Crystal; Space group; Functional; Bulk modulus [GPa]
CrGe₃Te₅; P3m1; r²SCAN+rVV10; 36
La₂CuAl₃; P6/mmm; DFT (r2SCAN); 62
Rb2PtH4; P42/mnm; DFT (r2SCAN); 16
NaAlTe₂; R3; r²SCAN+rVV10; 13
Sc2Hf6N9; P-31m; DFT (r2SCAN); 223
Sm₃Er₂Pt₂Pb; I-42m; DFT (r2SCAN); 65
AgAlSnSe₄; I-4; DFT (r2SCAN); 30
Li2Ga2TiGeO8; P212121; DFT (r2SCAN); 147
ScNbN₂; P6₃/mmc; DFT (PBEsol); 283
Rb₆MnW₂O₁₂; C2/m; r²SCAN+U; 29
AgPH2; P3121; DFT (r2SCAN); 10
Li₂Al₂VO₅; P-1; r²SCAN+U; 163